Simulation summary

formula & space group & method & remark & KNaLi2Be4P4–KNaLi2Be4Sb4 mixing energy (C2/m endmembers as reference) [meV/atom] \\
\hline
KNaLi2Be4SbP3 & Cm & r2SCAN & doubtful: the cell and its end members may not have kept one structure & 43.53 \\